Calculated properties

Compound  Symmetry  Method  Valence-band separation Ev1 − Ev2 [eV]
C10H16Cl3N5Os  C2/c, #15  r²SCAN+rVV10  0.00
rock-salt CsBr  Fm-3m  r²SCAN+rVV10  0.00
Ba3WO6  P-1, #2  r2SCAN meta-GGA  0.03
ScHfTaO6  P42nm, #102  r2SCAN meta-GGA  0.25